Q: What does DD-PBE0 on HSE06 geometries give for Zn(Ga) in gallium mononitride (charge 0, spin 1/2, about Cs symmetry, nucleus: Ga with 4 N at 1.92 to 1.96 Å, 3.28 Å from the atom with the most spin) (remark: the isotropic part lacks core polarization)?
A: The isotropic ⁶⁹Ga hyperfine coupling a is -18.7 MHz and the axial ⁶⁹Ga hyperfine coupling b (A∥ = a + 2b) is 1.52 MHz.